DFT results

The (N_C–N_C) defect complex in 4H-silicon carbide (P6_3mc) (in its lowest form at each charge) was studied in HSE06 (remark: the pair may not be bound; not checked against measurements), where its lowest diagonal component of the elastic dipole tensor in its principal axes, for charge state +2 and a Fermi level at the valence band edge (positive if it swells the crystal) equals -14.2 eV, its intermediate principal component of the defect elastic dipole in charge state +2, Fermi energy at the valence-band maximum, positive for a defect that expands the host equals -4.7 eV and its maximum eigenvalue of the elastic dipole tensor Pij for q = +2 and EF = E_VBM (positive = expansive) equals -3.9 eV.